First-principles data

formula; symmetry; case; method; result; experimental value
B2 MgAg; Pm-3m, #221; -; optB88-vdW; "density of electronic states g(E) within roughly 0.2 eV on either side of the Fermi level 0.288 states/eV per atom; mean Fermi speed 13.06 10⁵ m/s; G_VRH 30.72 GPa; transverse sound velocity v_t of the polycrystalline aggregate 2.265 km s⁻¹; Debye temperature derived from elastic moduli 285.6 K"; -
ScAu2; I4/mmm; -; PBE; "density of electronic states g(E) within roughly 0.2 eV on either side of the Fermi level 0.371 states/eV per atom; mean Fermi speed 5.643 10⁵ m/s"; -
Ni₃Ag₃Sn₂; Pm, #6; +3.6% biaxial strain in the (001) plane, other dimensions held; PBE; "density of electronic states g(E) within roughly 0.2 eV on either side of the Fermi level 0.533 states/eV per atom; E(ε) − E(0) 24.93 meV atom⁻¹; mean in-plane normal stress in the tension-positive convention 6.169 GPa"; -
fcc Ti; -; -; PBEsol; "density of electronic states g(E) within roughly 0.2 eV on either side of the Fermi level 1.643 states/eV per atom; mean Fermi speed 3.571 10⁵ m/s; G_VRH 37.89 GPa; polycrystalline Young's modulus (Hill) 102.4 GPa; c11 140.5 GPa; c12 102.4 GPa"; "Ti (phase not stated): shear modulus 44 GPa (298 K, from measured Young's modulus and Poisson's ratio, impulse excitation); Ti (α, P63/mmc): Young's modulus 105 GPa (commercially pure)"